Relaxed structures from a DFT study of Al on Si's site next to O on C's site in SiC (P63mc); 4H polytype, on the hexagonal site of C and the quasi-cubic site of Si

They can include metastable forms, forms that only their symmetry keeps from distorting, and reference structures, such as a clean host or a free molecule. Many lattices were held, and may come from another functional. Learned potentials proposed many of the starting structures, and made any amorphous part.

A supercell with the defect (1 Al, 79 C, 1 O and 79 Si atoms, net moment 1 μB), relaxed in HSE06:
160
Lattice="-6.1558 10.6622 0 7.6948 -2.6655 -10.0772 -12.3116 -5.3311 0" pbc="T T T"
Si -3.074 0.01 -10.076
Si 0.014 -0.006 -10.071
Si 1.574 2.659 -10.072
Si -1.323 2.57 -9.966
C -6.158 -5.332 -8.188
C -3.085 -5.328 -8.186
C -7.688 -2.663 -8.19
C -4.616 -2.661 -8.189
C -1.541 -2.662 -8.187
C 1.541 -2.674 -8.193
C 4.616 -2.677 -8.195
C -9.23 0.002 -8.189
C -6.151 0.008 -8.196
C -3.076 0.008 -8.19
C 0.008 -0.005 -8.182
C 3.079 -0.004 -8.192
C -10.774 2.666 -8.187
C -7.698 2.673 -8.19
C -4.594 2.688 -8.24
C 1.553 2.663 -8.182
C -6.163 5.332 -8.19
C 0.003 5.327 -8.187
C -1.502 2.654 -8.123
C -3.075 5.303 -8.133
Si -4.62 -6.22 -7.559
Si -6.155 -3.554 -7.562
Si -3.08 -3.551 -7.558
Si 0 -3.554 -7.562
Si -7.693 -0.885 -7.563
Si -4.616 -0.885 -7.562
Si -1.535 -0.888 -7.558
Si 1.543 -0.902 -7.56
Si 4.613 -0.9 -7.569
Si -9.236 1.777 -7.559
Si -6.152 1.788 -7.578
Si -3.07 1.783 -7.564
Si 3.086 1.773 -7.559
Si 1.542 4.441 -7.557
Si -7.702 4.451 -7.556
Si -4.613 4.455 -7.555
Si -3.077 7.084 -7.565
Si -0.002 7.103 -7.561
Si 0.029 1.762 -7.531
Si -1.539 4.445 -7.542
C -7.706 -6.226 -5.673
C -9.234 -3.557 -5.666
C -6.161 -3.552 -5.667
C -3.085 -3.55 -5.658
C -10.772 -0.89 -5.66
C -7.696 -0.885 -5.668
C -4.621 -0.884 -5.667
C -1.542 -0.887 -5.663
C 1.535 -0.895 -5.664
C -12.314 1.775 -5.662
C -9.236 1.779 -5.663
C -6.155 1.787 -5.681
C -3.083 1.782 -5.67
C -10.781 4.444 -5.66
C -4.63 4.437 -5.657
C -7.71 4.452 -5.651
C -6.159 7.106 -5.666
C -3.081 7.106 -5.662
C 0.012 1.767 -5.641
C -1.532 4.438 -5.648
Si -6.174 -5.334 -5.064
Si -10.769 -2.666 -5.033
Si -7.701 -2.662 -5.047
Si -4.624 -2.657 -5.044
Si -1.537 -2.665 -5.043
Si -12.31 -0.001 -5.035
Si -9.235 0.002 -5.04
Si -6.159 0.01 -5.05
Si -3.08 0.006 -5.045
Si 0.001 -0.007 -5.033
Si 3.07 -0.003 -5.047
Si -10.775 2.665 -5.043
Si -7.698 2.671 -5.043
Si -4.619 2.669 -5.038
Si -1.534 2.663 -5.038
Si -9.25 5.341 -5.03
Si -6.161 5.333 -5.037
Si -3.079 5.327 -5.045
Si -4.617 7.992 -5.041
Si -1.545 7.992 -5.046
C -9.251 -5.333 -3.157
C -7.711 -2.662 -3.163
C -6.164 0.014 -3.166
C -3.084 0.002 -3.161
C -13.857 2.664 -3.154
C -7.701 2.676 -3.152
C -4.62 2.664 -3.15
C -12.347 5.326 -3.173
C -3.081 5.328 -3.151
C -7.693 7.993 -3.159
C -10.778 -2.664 -3.146
C -4.633 -2.654 -3.142
C -12.312 0.002 -3.147
C -9.237 0.005 -3.15
C -0.007 -0.006 -3.146
C -10.775 2.669 -3.15
C -1.543 2.662 -3.149
C -6.165 5.332 -3.147
C -9.272 5.351 -3.102
C -4.62 7.993 -3.15
Si -10.847 6.236 -2.597
Si -10.786 -4.441 -2.521
Si -7.728 -4.433 -2.536
Si -12.317 -1.776 -2.519
Si -9.244 -1.771 -2.517
Si -6.188 -1.755 -2.517
Si -3.064 -1.771 -2.521
Si -13.853 0.888 -2.524
Si -10.775 0.892 -2.519
Si -7.699 0.897 -2.519
Si -4.62 0.886 -2.523
Si -1.545 0.886 -2.518
Si -12.319 3.549 -2.539
Si -15.396 3.554 -2.523
Si -9.239 3.558 -2.512
Si -6.156 3.555 -2.52
Si -3.079 3.552 -2.521
Si -7.695 6.229 -2.512
Si -4.616 6.218 -2.519
Si -6.155 8.882 -2.516
O -11.158 6.307 -0.855
C -6.247 -1.734 -0.661
C -9.166 8.891 -0.664
C -10.79 -4.436 -0.625
C -12.322 -1.77 -0.623
C -9.265 -1.768 -0.622
C -13.841 0.9 -0.627
C -10.774 0.903 -0.623
C -7.699 0.901 -0.623
C -4.617 0.879 -0.628
C -1.542 0.893 -0.623
C -9.222 3.539 -0.62
C -15.385 3.561 -0.626
C -12.299 3.581 -0.642
C -6.147 3.552 -0.624
C -3.076 3.555 -0.624
C -13.899 6.233 -0.637
C -7.635 6.232 -0.622
C -4.592 6.22 -0.623
C -6.135 8.884 -0.62
Si -10.79 -2.66 -0.002
Si -7.72 -2.64 -0.01
Si -15.377 0 -0.003
Si -12.309 0.005 -0.003
Si -9.238 0.008 -0.002
Si -6.17 -0.006 -0.011
Si -3.076 -0.022 -0.014
Si -0.008 -0.001 -0.003
Si -16.92 2.664 -0.002
Si -13.85 2.673 -0.007
Si -4.613 2.655 -0.006
Si -1.543 2.664 -0.003
Si -15.42 5.336 -0.003
Si -12.403 5.331 -0.038
Al -10.799 8.021 -0.023
Si -7.681 8.008 -0.003
